{"compound": "Zr2OsPtSb2", "space_group": "#122", "method": "r²SCAN", "quadrupole coupling size (Sb) [MHz]": 106, "highest NQR line (Sb) [MHz]": 28.9}
{"compound": "Zr2Zn3In3", "space_group": "#47", "method": "r²SCAN", "volume [Å³ per atom]": 19.1}